Calculated properties

Q: What does r2SCAN+rVV10 give for La-doped wurtzite Al0.67Sc0.33N with La on 8.33% of cation sites ((0001) film at +3% biaxial strain, one quasi-random Al28Sc16La4N48 cell, single domain) (remark: not checked against measurements)?
A: The piezoelectric coefficient e33 is 3.27 C/m2, the piezoelectric coefficient e31 is -0.66 C/m2, the piezoelectric coefficient e15 is -0.24 C/m2 and the effective piezoelectric stress coefficient e31,f of a clamped film is -3.15 C/m2.

Q: What does DFT (LDA) give for wurtzite AlN with Ca on 8.33% of the cation sites and Zr on 8.33% of the cation sites ((0001) film at -1% biaxial strain, one quasi-random Al40Ca4Zr4N48 cell, single domain) (remark: not checked against measurements)?
A: The piezoelectric coefficient e33 is 1.67 C/m2, the piezoelectric coefficient e31 is -0.76 C/m2, the piezoelectric coefficient e15 is -0.48 C/m2 and the effective piezoelectric stress coefficient e31,f of a clamped film is -1.46 C/m2.

Task: estimate the DFT (LDA) result for polar orthorhombic Hf0.5Zr0.5O2 (space group Pca2_1) with 12.5% of the cations replaced by Al and 12.5% by Ta (stress-free, one quasi-random Hf12Zr12Al4Ta4O64 cell, single domain, axis 1 the long one and 3 along the polarization as counted from fluorite) (remark: not checked against measurements; functionals disagree widely).
Answer: piezoelectric coefficient e33 -1.50 C/m2

Task: estimate the DFT (LDA) result for Zn-Ti co-doped wurtzite AlN with 8.33% Zn and 8.33% Ti on the cation sites ((0001) film at +2% biaxial strain, one quasi-random Al40Zn4Ti4N48 cell, single domain) (remark: not checked against measurements).
Answer: piezoelectric coefficient e33 2.49 C/m2, piezoelectric coefficient e31 -0.55 C/m2, piezoelectric coefficient e15 -0.18 C/m2 and effective piezoelectric stress coefficient e31,f of a clamped film -1.71 C/m2

Q: What does r2SCAN+rVV10 give for polar orthorhombic (Pca21) Hf0.5Zr0.5O2 with Gd on 3.12% of the cation sites and F on 1.56% of the anion sites (stress-free, one quasi-random Zr16Hf15GdO63F cell, single domain, axis 1 the long one and 3 along the polarization as counted from fluorite) (remark: not checked against measurements)?
A: The piezoelectric coefficient e33 is -1.53 C/m2, the piezoelectric coefficient e31 is -1.59 C/m2, the piezoelectric coefficient e32 is -1.65 C/m2, the piezoelectric coefficient e15 is -0.24 C/m2 and the piezoelectric coefficient e24 is 0.68 C/m2.

Task: estimate the DFT-r2SCAN result for wurtzite Al0.75Sc0.25N with Ga on 16.7% of the cation sites (stress-free, one quasi-random Al28Sc12Ga8N48 cell, single domain) (remark: not checked against measurements).
Answer: piezoelectric coefficient e33 1.94 C/m2, piezoelectric coefficient e31 -0.64 C/m2, piezoelectric coefficient e15 -0.26 C/m2 and effective piezoelectric stress coefficient e31,f of a clamped film -1.56 C/m2

Q: What does DFT-r2SCAN give for wurtzite Al0.75Sc0.25N with oxygen substituted on 6.25% of anion sites and a compensating cation-vacancy concentration of 2.08% of cation sites ((0001) film at 0% biaxial strain, one quasi-random Al35Sc12N45O3 cell, single domain) (remark: not checked against measurements)?
A: The piezoelectric coefficient e33 is 1.98 C/m2, the piezoelectric coefficient e31 is -0.64 C/m2, the piezoelectric coefficient e15 is -0.25 C/m2 and the effective piezoelectric stress coefficient e31,f of a clamped film is -1.56 C/m2.

Task: estimate the DFT (LDA) result for wurtzite AlN doped with Hf (6.25% of cation sites), charge-compensated by cation vacancies (2.08% of cation sites) ((0001) film at +1% biaxial strain, one quasi-random Al44Hf3N48 cell, single domain) (remark: not checked against measurements).
Answer: piezoelectric coefficient e33 2.15 C/m2, piezoelectric coefficient e31 -0.59 C/m2, piezoelectric coefficient e15 -0.29 C/m2 and effective piezoelectric stress coefficient e31,f of a clamped film -1.46 C/m2

Task: estimate the DFT-r2SCAN result for Lu-doped wurtzite GaN with Lu on 33.3% of cation sites ((0001) film at 0% biaxial strain, one quasi-random Ga32Lu16N48 cell, single domain) (remark: not checked against measurements).
Answer: piezoelectric coefficient e33 1.66 C/m2, piezoelectric coefficient e31 -0.55 C/m2, piezoelectric coefficient e15 -0.27 C/m2 and effective piezoelectric stress coefficient e31,f of a clamped film -1.42 C/m2

Task: estimate the DFT-HSE06 result for wurtzite AlN with In on 8.33% of the cation sites, with the dopants confined to every second basal plane (stress-free, Al44In4N48 cell, single domain) (remark: not checked against measurements).
Answer: piezoelectric coefficient e33 1.44 C/m2, piezoelectric coefficient e31 -0.59 C/m2, piezoelectric coefficient e15 -0.34 C/m2 and effective piezoelectric stress coefficient e31,f of a clamped film -1.01 C/m2

Task: estimate the DFT-HSE06 result for polar orthorhombic (Pca21) HfO2 with Y on 18.8% of the cation sites and compensating vacancies on 4.69% of the O sites (stress-free, one quasi-random Hf26Y6O61 cell, single domain, axis 1 the long one and 3 along the polarization as counted from fluorite) (remark: not checked against measurements; the polar phase is strongly distorted).
Answer: piezoelectric coefficient e33 -0.02 C/m2, piezoelectric coefficient e31 0.30 C/m2, piezoelectric coefficient e32 -0.07 C/m2, piezoelectric coefficient e15 0.22 C/m2 and piezoelectric coefficient e24 0.59 C/m2

Q: What does DFT-PBEsol give for Zn-Zr co-doped wurtzite AlN with 16.7% Zn and 16.7% Zr on the cation sites ((0001) film at +2% biaxial strain, one quasi-random Al32Zn8Zr8N48 cell, single domain) (remark: not checked against measurements)?
A: The piezoelectric coefficient e33 is 2.85 C/m2, the piezoelectric coefficient e31 is -0.59 C/m2, the piezoelectric coefficient e15 is -0.20 C/m2 and the effective piezoelectric stress coefficient e31,f of a clamped film is -2.24 C/m2.

Q: What does DFT-r2SCAN give for polar orthorhombic (Pca21) HfO2 with Ba on 3.12% of the cation sites and compensating vacancies on 1.56% of the O sites (stress-free, one quasi-random Hf31BaO63 cell, single domain, axis 1 the long one and 3 along the polarization as counted from fluorite) (remark: not checked against measurements)?
A: The piezoelectric coefficient e33 is -1.29 C/m2, the piezoelectric coefficient e31 is -1.89 C/m2, the piezoelectric coefficient e32 is -1.62 C/m2, the piezoelectric coefficient e15 is -0.33 C/m2 and the piezoelectric coefficient e24 is 0.53 C/m2.

Task: estimate the r2SCAN+rVV10 result for GaN in the B4 (wurtzite) structure ((0001) film at +2% biaxial strain, single domain) (remark: not checked against measurements).
Answer: piezoelectric coefficient e33 1.02 C/m2, piezoelectric coefficient e31 -0.25 C/m2, piezoelectric coefficient e15 -0.21 C/m2 and effective piezoelectric stress coefficient e31,f of a clamped film -0.50 C/m2

Task: estimate the DFT (LDA) result for polar orthorhombic (Pca21) HfO2 with B on 6.25% of the cation sites and compensating vacancies on 1.56% of the O sites (stress-free, one quasi-random Hf30B2O63 cell, single domain, axis 1 the long one and 3 along the polarization as counted from fluorite) (remark: not checked against measurements).
Answer: piezoelectric coefficient e33 -1.20 C/m2, piezoelectric coefficient e31 -1.05 C/m2, piezoelectric coefficient e32 -1.11 C/m2, piezoelectric coefficient e15 -0.04 C/m2 and piezoelectric coefficient e24 0.58 C/m2

Task: estimate the DFT-r2SCAN result for polar orthorhombic (Pca21) ZrO2 with Ga on 6.25% of the cation sites and compensating vacancies on 1.56% of the O sites ((111) film at -1% biaxial strain, one quasi-random Zr30Ga2O63 cell, single domain, axis 1 the long one and 3 along the polarization as counted from fluorite) (remark: not checked against measurements; the polar phase is strongly distorted; functionals disagree widely).
Answer: piezoelectric coefficient e33 -1.17 C/m2

Q: What does DFT-HSE06 give for Mg-Sn co-doped wurtzite GaN with 4.17% Mg and 4.17% Sn on the cation sites (stress-free, one quasi-random Ga44Mg2Sn2N48 cell, single domain) (remark: not checked against measurements)?
A: The piezoelectric coefficient e33 is 0.84 C/m2, the piezoelectric coefficient e31 is -0.44 C/m2, the piezoelectric coefficient e15 is -0.31 C/m2 and the effective piezoelectric stress coefficient e31,f of a clamped film is -0.65 C/m2.

Q: What does DFT (LDA) give for Zn-Si co-doped wurtzite Al0.67Sc0.33N with 2.08% Zn and 2.08% Si on the cation sites (stress-free, one quasi-random Al30Sc16SiZnN48 cell, single domain) (remark: not checked against measurements)?
A: The piezoelectric coefficient e33 is 2.87 C/m2, the piezoelectric coefficient e31 is -0.80 C/m2, the piezoelectric coefficient e15 is -0.27 C/m2 and the effective piezoelectric stress coefficient e31,f of a clamped film is -2.94 C/m2.

Q: What does DFT-r2SCAN give for wurtzite AlN with Ca on 16.7% of the cation sites and Ti on 16.7% of the cation sites ((0001) film at -1% biaxial strain, one quasi-random Al32Ca8Ti8N48 cell, single domain) (remark: not checked against measurements)?
A: The piezoelectric coefficient e33 is 1.20 C/m2, the piezoelectric coefficient e31 is -0.66 C/m2, the piezoelectric coefficient e15 is -0.34 C/m2 and the effective piezoelectric stress coefficient e31,f of a clamped film is -1.19 C/m2.

Task: estimate the DFT-r2SCAN result for polar orthorhombic (Pca21) HfO2 with Mg on 3.12% of the cation sites and compensating vacancies on 1.56% of the O sites ((001) film at -1% biaxial strain, one quasi-random Hf31MgO63 cell, single domain, axis 1 the long one and 3 along the polarization as counted from fluorite) (remark: not checked against measurements).
Answer: piezoelectric coefficient e33 -0.82 C/m2, piezoelectric coefficient e31 -1.21 C/m2, piezoelectric coefficient e32 -1.35 C/m2, piezoelectric coefficient e15 -0.16 C/m2 and piezoelectric coefficient e24 0.68 C/m2

Q: What does DFT-PBEsol give for Zn-Ti co-doped wurtzite AlN with 16.7% Zn and 16.7% Ti on the cation sites ((0001) film at +1% biaxial strain, one quasi-random Al32Zn8Ti8N48 cell, single domain) (remark: not checked against measurements)?
A: The piezoelectric coefficient e33 is 2.02 C/m2, the piezoelectric coefficient e31 is -0.52 C/m2, the piezoelectric coefficient e15 is -0.20 C/m2 and the effective piezoelectric stress coefficient e31,f of a clamped film is -1.50 C/m2.

Task: estimate the DFT-r2SCAN result for Y-doped wurtzite Al0.67Sc0.33N with Y on 16.7% of cation sites (stress-free, one quasi-random Al24Sc16Y8N48 cell, single domain) (remark: not checked against measurements).
Answer: piezoelectric coefficient e33 2.81 C/m2, piezoelectric coefficient e31 -0.79 C/m2, piezoelectric coefficient e15 -0.23 C/m2 and effective piezoelectric stress coefficient e31,f of a clamped film -2.89 C/m2

Q: What does DFT-r2SCAN give for Mg-Zr co-doped wurtzite GaN with 8.33% Mg and 8.33% Zr on the cation sites (stress-free, one quasi-random Ga40Mg4Zr4N48 cell, single domain) (remark: not checked against measurements)?
A: The piezoelectric coefficient e33 is 1.18 C/m2, the piezoelectric coefficient e31 is -0.47 C/m2, the piezoelectric coefficient e15 is -0.28 C/m2 and the effective piezoelectric stress coefficient e31,f of a clamped film is -0.85 C/m2.

Task: estimate the DFT-r2SCAN result for wurtzite AlN doped with Si (6.25% of cation sites), charge-compensated by cation vacancies (2.08% of cation sites) ((0001) film at -3% biaxial strain, one quasi-random Al44Si3N48 cell, single domain) (remark: not checked against measurements).
Answer: piezoelectric coefficient e33 0.99 C/m2, piezoelectric coefficient e31 -0.74 C/m2, piezoelectric coefficient e15 -0.53 C/m2 and effective piezoelectric stress coefficient e31,f of a clamped film -0.97 C/m2

Task: estimate the DFT-PBEsol result for polar orthorhombic (Pca21) HfO2 with Sc on 6.25% of the cation sites and compensating vacancies on 1.56% of the O sites (stress-free, one quasi-random Hf30Sc2O63 cell, single domain, axis 1 the long one and 3 along the polarization as counted from fluorite) (remark: not checked against measurements).
Answer: piezoelectric coefficient e33 -1.20 C/m2, piezoelectric coefficient e31 -1.36 C/m2, piezoelectric coefficient e32 -1.31 C/m2, piezoelectric coefficient e15 -0.20 C/m2 and piezoelectric coefficient e24 0.65 C/m2

Task: estimate the r2SCAN+rVV10 result for polar orthorhombic (Pca21) Hf0.5Zr0.5O2 with Ga on 6.25% of the cation sites and compensating vacancies on 1.56% of the O sites ((001) film at 0% biaxial strain, one quasi-random Hf15Zr15Ga2O63 cell, single domain, axis 1 the long one and 3 along the polarization as counted from fluorite) (remark: not checked against measurements).
Answer: piezoelectric coefficient e33 -1.23 C/m2, piezoelectric coefficient e31 -1.48 C/m2, piezoelectric coefficient e32 -1.59 C/m2, piezoelectric coefficient e15 -0.22 C/m2 and piezoelectric coefficient e24 0.88 C/m2

Q: What does r2SCAN+rVV10 give for polar orthorhombic (Pca21) ZrO2 with Sc on 6.25% of the cation sites and compensating vacancies on 1.56% of the O sites ((111) film at -3% biaxial strain, one quasi-random Zr30Sc2O63 cell, single domain, axis 1 the long one and 3 along the polarization as counted from fluorite) (remark: not checked against measurements)?
A: The piezoelectric coefficient e33 is -2.47 C/m2, the piezoelectric coefficient e31 is -0.61 C/m2, the piezoelectric coefficient e32 is -2.20 C/m2, the piezoelectric coefficient e15 is -0.04 C/m2 and the piezoelectric coefficient e24 is 0.80 C/m2.

Q: What does r2SCAN+rVV10 give for polar orthorhombic HfO2 (space group Pca2₁) ((101) film at 0% biaxial strain, single domain, axis 1 the long one and 3 along the polarization as counted from fluorite) (remark: not checked against measurements)?
A: The piezoelectric coefficient e33 is -1.40 C/m2, the piezoelectric coefficient e31 is -1.56 C/m2, the piezoelectric coefficient e32 is -1.44 C/m2, the piezoelectric coefficient e15 is -0.23 C/m2 and the piezoelectric coefficient e24 is 0.64 C/m2.

Q: What does DFT (LDA) give for oxygen-deficient ferroelectric o-phase Hf0.5Zr0.5O2 (Pca2_1), uncompensated, O-site vacancy fraction 3.12% ((001) film at +2% biaxial strain, one quasi-random Hf16Zr16O62 cell, single domain, axis 1 the long one and 3 along the polarization as counted from fluorite) (remark: not checked against measurements)?
A: The piezoelectric coefficient e33 is -2.52 C/m2, the piezoelectric coefficient e31 is -1.87 C/m2, the piezoelectric coefficient e32 is -1.66 C/m2, the piezoelectric coefficient e15 is -0.37 C/m2 and the piezoelectric coefficient e24 is 0.58 C/m2.

Task: estimate the DFT (LDA) result for wurtzite Al0.67Sc0.33N with Lu on 16.7% of the cation sites (stress-free, one quasi-random Al24Sc16Lu8N48 cell, single domain) (remark: not checked against measurements).
Answer: piezoelectric coefficient e33 3.78 C/m2, piezoelectric coefficient e31 -0.97 C/m2, piezoelectric coefficient e15 -0.16 C/m2 and effective piezoelectric stress coefficient e31,f of a clamped film -4.95 C/m2

Q: What does r2SCAN+rVV10 give for polar orthorhombic (Pca21) Hf0.5Zr0.5O2 with Sr on 3.12% of the cation sites and compensating vacancies on 1.56% of the O sites ((111) film at +3% biaxial strain, one quasi-random Zr16Hf15SrO63 cell, single domain, axis 1 the long one and 3 along the polarization as counted from fluorite) (remark: not checked against measurements; functionals disagree widely)?
A: The piezoelectric coefficient e33 is -1.58 C/m2.

Task: estimate the r2SCAN+rVV10 result for polar orthorhombic (Pca21) HfO2 with Al on 12.5% of the cation sites and compensating vacancies on 3.12% of the O sites ((001) film at -2% biaxial strain, one quasi-random Hf28Al4O62 cell, single domain, axis 1 the long one and 3 along the polarization as counted from fluorite) (remark: not checked against measurements; a more distorted form of the stress-free polar phase is lower).
Answer: piezoelectric coefficient e33 -1.70 C/m2, piezoelectric coefficient e31 -1.42 C/m2, piezoelectric coefficient e32 -1.67 C/m2, piezoelectric coefficient e15 -0.15 C/m2 and piezoelectric coefficient e24 0.47 C/m2